LAK on r²SCAN geometries gives an H on metal at an O vacancy holding one H (charge +1) in amorphous indium gallium zinc oxide with an atomic ratio of In:Ga:Zn = 5:1:3 (remark: such values missed their lab check, which had only other elements; a learned potential made the glass; some sites aren't minima in HSE06; some sites include a lasting rearrangement of the glass) a size of the quadrupole coupling C_Q of ²H (mean over the 3 sites where it's bonded to 1 In and 1 Zn) of 0.058 MHz.
LAK on r²SCAN geometries predicts that an H on metal at an O vacancy holding one H (charge -1; with two electrons trapped on metals) in amorphous In-Ga-Zn oxide (In:Ga:Zn = 3:2:1) (remark: such values missed their lab check, which had only other elements; a learned potential made the glass; most sites may ionize in a larger cell; some sites include a lasting rearrangement of the glass; most sites are probably less stable than at charge +1) has a size of the quadrupole coupling C_Q of ²H (mean over 32 sites) of 0.066 MHz, a size of the quadrupole coupling C_Q of ²H (lowest of 32 sites) of 0.024 MHz, a size of the quadrupole coupling C_Q of ²H (highest of 32 sites) of 0.106 MHz, a scatter (1σ) of the size of the quadrupole coupling C_Q of ²H (over 32 sites) of 0.017 MHz, a size of the quadrupole coupling C_Q of ²H (mean over the 3 sites where it's bonded to 2 Ga) of 0.071 MHz and a size of the quadrupole coupling C_Q of ²H (mean over the 7 sites where it's bonded to 1 Ga and 1 Zn) of 0.079 MHz.
LAK on r²SCAN geometries gives an H on metal at an O vacancy holding two H (charge 0) in non-crystalline In-Ga oxide of metal composition In:Ga = 1:2 (remark: such values missed their lab check, which had only other elements; a learned potential made the glass; some sites include a lasting rearrangement of the glass) a size of the quadrupole coupling C_Q of ²H (mean over 16 sites) of 0.079 MHz, a size of the quadrupole coupling C_Q of ²H (lowest of 16 sites) of 0.029 MHz, a size of the quadrupole coupling C_Q of ²H (highest of 16 sites) of 0.101 MHz, a scatter (1σ) of the size of the quadrupole coupling C_Q of ²H (over 16 sites) of 0.016 MHz, a size of the quadrupole coupling C_Q of ²H (mean over the 9 sites where it's bonded to 1 Ga) of 0.081 MHz and a size of the quadrupole coupling C_Q of ²H (mean over the 4 sites where it's bonded to 2 Ga) of 0.088 MHz.